Q: What does scalar-relativistic r2SCAN give for the Ga + Te system (two neutral atoms in free space) (Φ = V/V_C, with V_C the bare-nucleus Coulomb repulsion, lowest electronic state found) (remark: not checked against measurements; the basis may hold a barely bound electron too tightly)?
A: The screening function (0.4 Å apart) is 0.0796.

Task: estimate the scalar-relativistic r2SCAN result for an isolated pair of neutral Sc and Zn atoms (lowest electronic state found, the interaction energy over the bare nuclei's repulsion) (remark: not checked against measurements).
Answer: screening function (0.2 Å apart) 0.255, screening function (0.25 Å apart) 0.194, screening function (0.3 Å apart) 0.150, screening function (0.35 Å apart) 0.119, screening function (0.4 Å apart) 0.0967 and screening function (0.45 Å apart) 0.0792

Q: What does scalar-relativistic r2SCAN give for the Sn + Sb system (two neutral atoms in free space) (Φ = V/V_C, with V_C the bare-nucleus Coulomb repulsion, lowest electronic state found) (remark: not checked against measurements)?
A: The screening function (2.4 Å apart) is -0.000134.

Task: estimate the scalar-relativistic r2SCAN result for the Ag + I system (two neutral atoms in free space) (Φ = V/V_C, with V_C the bare-nucleus Coulomb repulsion, lowest electronic state found) (remark: not checked against measurements).
Answer: screening function (0.35 Å apart) 0.0900, screening function (0.4 Å apart) 0.0715, screening function (0.45 Å apart) 0.0583, screening function (0.5 Å apart) 0.0482, screening function (0.6 Å apart) 0.0328 and screening function (0.7 Å apart) 0.0222